Be2 S3 Zn1 (space group #43), CB electrons by r2SCAN with spin–orbit coupling → thermopower S with 1e+18 carriers/cm³ at 900 K -610 μV K⁻¹, thermopower S with 1e+19 carriers/cm³ at 900 K -414 μV K⁻¹, thermopower S with 1e+20 carriers/cm³ at 900 K -231 μV K⁻¹, thermopower S with 1e+21 carriers/cm³ at 900 K -81 μV K⁻¹
O6 V1 Y3 (space group #148), at 300 K by r2SCAN+U → lattice thermal conductivity κL 4.5 W/mK, lattice thermal conductivity without isotope scattering 4.5 W/mK, lattice thermal conductivity including grain-boundary scattering (100 nm grains) 3.5 W/mK, thermal diffusivity of the lattice 1.8 mm²/s, constant-volume heat capacity 2.44 MJ/(m³ K), specific-heat-weighted anharmonic phonon linewidth in percent of frequency 2.8